DFT results

r2SCAN gives Mo₄Co₃ (No. 191) a minimum site-exchange energy of two unlike atoms of 0.62 eV.
r2SCAN gives Mg5Pt2 (Ibam) (elements: metals) a minimum site-exchange energy of two unlike atoms of 1.71 eV.
r2SCAN predicts that Os₂FeSb (No. 225) (elements: metals) has a minimum site-exchange energy of two unlike atoms of 0.28 eV.
r2SCAN+rVV10 gives RbTh2Sb3 (P-3m1) (elements: metals) a minimum site-exchange energy of two unlike atoms of 2.29 eV.
r2SCAN gives Y₃Pd₄ (No. 148) (elements: metals) a minimum site-exchange energy of two unlike atoms of 1.85 eV.
r2SCAN+rVV10 predicts that CuInTeS (No. 24) has a minimum site-exchange energy of two unlike atoms of 0.74 eV.
r2SCAN predicts that Mo₃Co₂Si₃ (No. 193) has a minimum site-exchange energy of two unlike atoms of 0.95 eV.
PBEsol gives Ba₃Ge₄ (No. 136) (elements: metals) (remark: another defect is cheaper) a minimum site-exchange energy of two unlike atoms of 2.70 eV.
r2SCAN+rVV10 predicts that ReTe2 (P-1) (elements: metals) has a minimum site-exchange energy of two unlike atoms of 5.17 eV.
r2SCAN predicts that half-Heusler HfPtSn (elements: metals) has a minimum site-exchange energy of two unlike atoms of 3.78 eV.
r2SCAN+rVV10 predicts that Ba₄Bi₅As₂ (No. 10) has a minimum site-exchange energy of two unlike atoms of 0.24 eV.
r2SCAN gives In₈W₇Se₁₅S₇ (No. 147) a minimum site-exchange energy of two unlike atoms of 8.77 eV.
r2SCAN gives FeIr₂ (No. 71) a minimum site-exchange energy of two unlike atoms of -0.28 eV.
HSE06 predicts that Rb2Cu2ThS4 (C2/m) (elements: metals) has a minimum site-exchange energy of two unlike atoms of 2.55 eV.
r2SCAN+rVV10 predicts that BaIr2P2 (P3221) (elements: metals) (remark: another defect is cheaper) has a minimum site-exchange energy of two unlike atoms of 7.24 eV.
r2SCAN gives Y₄N₂Te₃ (No. 12) (elements: metals) (remark: another defect is cheaper) a minimum site-exchange energy of two unlike atoms of 6.96 eV.